r2SCAN+rVV10 run on SiOCH model surface of methylated a-SiO2 (2.8 Si-CH3/nm², 1.4 OH/nm²), reaction [C4H12NSi]* + Ru(PhEt)(Et-chd) → [C4H12NSi]Ru(PhEt)* + Et-chd (Ru(PhEt)(Et-chd) = (1-ethyl-1,4-cyclohexadiene)(ethylbenzene)ruthenium) at a full inhibitor layer of bis(dimethylamino)dimethylsilane (bound by SiMe2(NMe2)2 + H* → SiC4H12N* + C2H7N; 0.7 per nm²), surface cell area 1.45 nm² (remark: not checked against measurements; from a constrained structure, not a true saddle; one patch of a glass that a learned potential made; the slab may have a lower form) finished: ETS − E(separated reactants) = 2.15 eV, activation energy Ea referenced to the adsorbed state = 2.86 eV